Simulation summary

formula  symmetry  case  experimental value  method  E_form [eV/atom]
Ti2O(PO4)2·2H2O  P-1  -  -  r2SCAN+rVV10  -2.33
NiOsO4  Cmmm  -  -  r2SCAN+U  -1.06
Rb2GeS3  C2/m  -  -  DFT (r2SCAN)  -1.12
NaAgCdS2 (sodium silver cadmium sulfide)  P3m1  -  -  r2SCAN+rVV10  -0.74
intermetallic Fe4Pt  I4/m  -  -  DFT (r2SCAN)  -0.17
ScWN3 (scandium tungsten nitride)  R3c  -  -  DFT (r2SCAN)  -1.10
intermetallic MgCoGa  P4122  -  -  DFT (r2SCAN)  -0.18
Mg4ZnO5 (magnesium zinc oxide)  C2/m  -  -  hybrid DFT (HSE06)  -2.52
gallium arsenide  -  -  formation enthalpy -17 kcal/mol (298 K)  r2SCAN+rVV10  -0.44
BaO3 (barium oxide)  P-421m  -  -  r2SCANh  -1.43
Ti3S  Cmcm  no spin  -  DFT (r2SCAN)  -0.92
intermetallic VCo  Pm-3m  -  -  DFT (r2SCAN)  -0.16
YTcI (yttrium technetium iodide)  R-3m  -  -  DFT (r2SCAN)  -0.86
β-KSiH3  Pnma  -  -  r2SCAN+rVV10  -0.20
Li2Cu2ZrSe4 (lithium copper zirconium selenide)  I-42m  -  -  DFT (r2SCAN)  -0.99
Ba2AgO2Cl  R-3m  -  -  r2SCAN+rVV10  -2.28
YRuB2  Pnma  -  -  DFT (r2SCAN)  -0.65
In2GaS  R-3m  -  -  r2SCAN+rVV10  -0.27
AsHgLiO4  I-4  -  -  DFT (r2SCAN)  -1.34
ScNi4Si  Cmmm  -  -  DFT (r2SCAN)  -0.58
CuSScSe  C2/m  -  -  DFT (r2SCAN)  -1.40
intermetallic Y2Mg2Ti  I4/mmm  -  -  DFT (PBEsol)  0.04
K2HgSnTe4  I-42m  -  -  DFT (r2SCAN)  -0.70
intermetallic CoPb2  I4/mcm  -  -  DFT (r2SCAN)  0.32
CaMnO6Si2  C2/c  -  formation enthalpy -2947.2 kJ/mol (clinopyroxene, 298 K)  r2SCAN+U  -3.04
TaMoN (tantalum molybdenum nitride)  P4/nmm  -  -  DFT (r2SCAN)  -0.89
Mg2NbN3 (magnesium niobium nitride)  P21/c  -  -  DFT (r2SCAN)  -1.23
2H-CuFeO2  P63/mmc  -  CuFeO2 (α): formation enthalpy -513 kJ/mol (298 K)  DFT (r2SCAN)  -1.22
Cu6CrO8  Fm-3m  -  -  DFT (r2SCAN)  -0.95
Sc6Co2Ge (scandium cobalt germanide)  P-62m  -  -  DFT (r2SCAN)  -0.23
hexafluoroethane  C2/m  -  -  r2SCAN+D4  -1.82
TaRu3  P-6m2  -  -  DFT (r2SCAN)  0.04